Calculations on BaCdOS in Cmcm, no. 63 (in the BaZnOS lattice) with r²SCAN yield a mean NN distance of 2.379 Å and an average distance from the Cd site to its 2 nearest neighbors of 2.167 Å. With r²SCAN, we obtain for CaPd<sub>2</sub>As<sub>2</sub> in I4/mmm, no. 139 ((001) in-plane biaxial strain of -4.5%, no out-of-plane cell relaxation) a mean NN distance of 2.562 Å, a shortest bond length from Ca to its first coordination sphere of 3.138 Å and a maximum first-shell bond length around calcium of 3.281 Å. With GGA-PBEsol, we obtain for TiMo<sub>3</sub>Co<sub>8</sub> in P-4m2, no. 115 (in the TiNb<sub>3</sub>Co<sub>8</sub> lattice) a mean NN distance of 2.452 Å and an average distance from the Mo site to its 16 nearest neighbors of 2.768 Å. With GGA-PBEsol, we obtain for MnFe<sub>4</sub>B<sub>2</sub>P in I4/mcm, no. 140 ((100) in-plane biaxial strain of -4.5%, no out-of-plane cell relaxation) a mean NN distance of 2.008 Å, a shortest bond length from Mn to its first coordination sphere of 2.056 Å and a maximum first-shell bond length around manganese of 2.146 Å. With GGA-PBEsol, we obtain for K<sub>2</sub>TaBiO<sub>6</sub> in Pm, no. 6 (in the K<sub>2</sub>TaNbO<sub>6</sub> lattice) a mean NN distance of 2.131 Å and an average distance from the Bi site to its 6 nearest neighbors of 2.017 Å. With rVV10, we obtain for Sn<sub>2</sub>BiNbO<sub>6</sub> in Pmm2, no. 25 (in the Pb<sub>2</sub>BiNbO<sub>6</sub> lattice) a mean NN distance of 2.078 Å and an average distance from the Sn site to its 6 nearest neighbors of 2.584 Å. Calculations on ordered Ge<sub>0.5</sub>Si<sub>2.5</sub>N<sub>4</sub> in Pm, no. 6 (+2% axial strain along [010] at fixed cross-section) with GGA-PBE yield a mean NN distance of 1.756 Å, a shortest bond length from Ge to its first coordination sphere of 1.828 Å and a maximum first-shell bond length around germanium of 1.853 Å. With r²SCAN, we obtain for ordered Mg<sub>0.5</sub>Zn<sub>0.5</sub>Cu<sub>3</sub> in P4/mmm, no. 123 ((110) in-plane biaxial strain of +1.6%, no out-of-plane cell relaxation) a mean NN distance of 2.590 Å, a shortest bond length from Cu to its first coordination sphere of 2.584 Å and a maximum first-shell bond length around copper of 2.678 Å. With GGA-PBE, we obtain for Ni3Zn3Pb2 in Pmm2 (on the lattice of Ni3Zn3Sn2) a mean NN distance of 2.509 Å and an average distance from the Pb site to its 12 nearest neighbors of 2.846 Å. With r²SCAN, we obtain for VMo<sub>3</sub>N<sub>4</sub> in P-3m1, no. 164 ((0001) in-plane biaxial strain of +2%, no out-of-plane cell relaxation) a mean NN distance of 2.160 Å, a shortest bond length from V to its first coordination sphere of 2.132 Å and a maximum first-shell bond length around vanadium of 2.132 Å. With GGA-PBEsol, we obtain for Ba<sub>2</sub>TiFeO<sub>6</sub> in P4/mmm, no. 123 (in the Sr<sub>2</sub>TiFeO<sub>6</sub> lattice) a mean NN distance of 2.055 Å and an average distance from the Ba site to its 12 nearest neighbors of 2.714 Å. Calculations on ThSbSe in P4/nmm, no. 129 (in the ThSbTe lattice) with r²SCAN yield a mean NN distance of 3.176 Å and an average distance from the Se site to its 5 nearest neighbors of 3.246 Å.